We ran HSE06 on FeAsP (Pmn21) and found that its calculated energy band gap is 1.4 eV.
When monoclinic KLiTiSe3 (#15) is calculated with HSE06, the calculated energy band gap is 1.5 eV.
When tetragonal CH5B9Br5Cs (#129) is calculated with HSE06, the calculated energy band gap is 4.5 eV.
When rhombohedral SrPdZn2 (#166) is calculated with r²SCAN, the calculated energy band gap is 0.0 eV.
When orthorhombic TlOBr (#59) is calculated with HSE06, the calculated energy band gap is 1.6 eV.
When BaSrMgP2 (Cmc21) is calculated with HSE06, the calculated energy band gap is 1.6 eV.
When monoclinic YAlSe3 (#6) is calculated with HSE06, the calculated energy band gap is 2.4 eV.
We ran HSE06 on rhombohedral ordered CsMg0.5Zn0.5F3 (#166) and found that its calculated energy band gap is 7.7 eV.
We ran HSE06 on monoclinic NaCa2OsO6 (#14) and found that its calculated energy band gap is 1.2 eV.
We ran HSE06 on monoclinic La2Ir2Si (#15) and found that its calculated energy band gap is 0.0 eV.
We ran HSE06 on Rb2MgHf2Se6 (C2/m) and found that its calculated energy band gap is 2.1 eV.
When rhombohedral K2Pb(BO3)2 (#166) is calculated with HSE06, the calculated energy band gap is 2.1 eV.
When tetragonal MnGaTaO6 (#102) is calculated with HSE06, the calculated energy band gap is 2.6 eV.
We ran r2SCAN+rVV10 on K3LaTb2Se6 (C2/m) (remark: 4f levels left out) and found that its calculated energy band gap is 2.4 eV.
When trigonal BaMgVF6 (#163) is calculated with HSE06, the calculated energy band gap is 3.4 eV.
When monoclinic CdGe5Br12 (#12) is calculated with HSE06, the calculated energy band gap is 3.0 eV.
We ran HSE06 on monoclinic ordered KHg0.5Cd0.5F3 (#14) and found that its calculated energy band gap is 3.9 eV.
When monoclinic Sc8CoPt2 (#12) is calculated with r²SCAN, the calculated energy band gap is 0.0 eV.
When monoclinic Rb2SiSe4 (#12) is calculated with HSE06, the calculated energy band gap is 2.7 eV.
We ran HSE06 on La2NiPdO6 (C2/m) and found that its calculated energy band gap is 2.9 eV.
When monoclinic NaBa2CeS4 (#10) is calculated with r2SCAN+rVV10, the calculated energy band gap is 0.4 eV.
We ran r²SCAN on orthorhombic MnCu6Au5 (#71) and found that its calculated energy band gap is 0.0 eV.
When monoclinic Y4Ga2Sn5 (#10) is calculated with r²SCAN, the calculated energy band gap is 0.0 eV.
We ran HSE06 on Tl2NbCl6 (I4/mmm) and found that its calculated energy band gap is 1.4 eV.
We ran HSE06 on rhombohedral LiCr2SbO6 (#146) and found that its calculated energy band gap is 4.1 eV.
We ran r²SCAN on tetragonal ordered Ag3Ga0.25Al0.75 (#123) and found that its calculated energy band gap is 0.0 eV.
We ran r²SCAN on Y2InO4Br (Cmcm) and found that its calculated energy band gap is 3.8 eV.
When TlCrGeS3 (P21/m) is calculated with HSE06, the calculated energy band gap is 0.7 eV.
We ran HSE06 on monoclinic C6H5Cu2N5 (#14) and found that its calculated energy band gap is 3.0 eV.
We ran HSE06 on AuSb2S2 (P21/m) and found that its calculated energy band gap is 0.0 eV.
We ran HSE06 on rhombohedral FrCeSe2 (#166) and found that its calculated energy band gap is 2.9 eV.
When Hf2Zr2C3 (C2/m) is calculated with r²SCAN, the calculated energy band gap is 0.0 eV.